The (010) surface plane of PtNi2 (P2_1/m) (6.7 Å thick) was studied in PBE, where its work function equals 4.74 eV. The (110) surface plane of LiPd2Sn (Fm-3m) (9.0 Å thick) was studied in r2SCAN, where its work function equals 4.30 eV. Ru3IrO8 (P2/m) was studied in MACE-MPA-0 (machine-learned potential), where its bulk modulus equals 238 GPa. The (11-20) surface of MnZnOS (P3m1) (3.6 Å film) was studied in PBE, where its mean distance to the nearest neighbour equals 2.004 Å, its distance between the film's outermost nuclei equals 2.760 Å and its shortest distance between two atoms equals 1.905 Å. Sb_Te (site 4 of 5) in Cd5ZnSeTe5 (P3m1) (1/15 substitution) was studied in PBEsol (remark: doubtful: the moment doesn't fit the electron count, so bands are partly filled on this k-mesh), where its calculated gap between filled and empty levels equals 0.000 eV. Within PBE+D4, the (001) surface plane of TeSe (P4/mmm) (9.4 Å thick) is found to have a surface energy of 0.37 J/m2. Within SevenNet-0 (machine-learned potential), the (010) surface of Si2P2S (Cmc21) (6.3 Å film) is found to have a surface energy of 0.18 J/m2. The (10-10) surface plane of ordered Mg0.5Zn0.5O (R-3m) (5.2 Å thick) was studied in LDA, where its electron affinity equals 3.68 eV.